Q: What does r2SCAN with semicore states give for an In atom (bonded to 6 O at 2.11 to 2.57 Å) in amorphous InGaZnO4 quenched at 3 K/ps (quenched sample no. 8, free of defects) (remark: such values missed their lab check, which had only other elements; a learned potential made the glass)?
A: The ¹¹⁵In quadrupolar coupling constant C_Q is 221 MHz.